First-principles data

At the r²SCAN level, Sn4Au4Th3 (space group No. 121) shows a density of 10.31 g/cc, an energy relative to competing phases of 133 meV per atom and a cohesive energy Ec of 4.60 eV per atom.
As measured, TaSbO4 (Pna21) has a density of 7.583 g/cm³ (stibiotantalite, synthetic, calculated from X-ray cell). At the r²SCAN level, TaSbO4 (space group Pna21) shows a density of 7.48 g/cc, an energy relative to competing phases of -37 meV per atom and a cohesive energy Ec of 6.03 eV per atom.
At the r2SCAN+rVV10 level, Ba2As (space group No. 164) shows a density of 3.67 g/cc, an energy relative to competing phases of 75 meV per atom, a cohesive energy Ec of 3.57 eV per atom and a density of states at the Fermi energy of 0.48 per eV per atom.
According to r2SCAN+rVV10, Sc4GeAs2Te4 (space group P2/m) has a density of 5.34 g/cc, an energy relative to competing phases of 75 meV per atom, a cohesive energy Ec of 4.57 eV per atom and a density of states at the Fermi energy of 0.09 per eV per atom.
As measured, Ca3N2 (hexagonal) has a density of 2.63 g/cm³ (290 K). At the r²SCAN level, Ca3N2 (space group No. 60) shows a density of 2.84 g/cc, an energy relative to competing phases of 32 meV per atom and a cohesive energy Ec of 4.09 eV per atom.
Measurements on MgBaSi (P4/nmm) find a density of 3.76 g/cm³ (anti-PbFCl type, from cell volume, X-ray). At the r2SCAN+rVV10 level, MgBaSi (space group No. 129) shows a density of 3.75 g/cc, an energy relative to competing phases of -95 meV per atom, a cohesive energy Ec of 3.45 eV per atom and a density of states at the Fermi energy of 0.09 per eV per atom.
At the r2SCAN+D4 level, Y8C3 (space group R-3m) shows a density of 4.52 g/cc, an energy relative to competing phases of 44 meV per atom and a density of states at the Fermi energy of 0.66 per eV per atom.
According to r²SCAN, ordered CuGa0.5Al0.5Te2 (space group No. 82) has a density of 5.58 g/cc, an energy relative to competing phases of 1 meV per atom and a cohesive energy Ec of 3.30 eV per atom.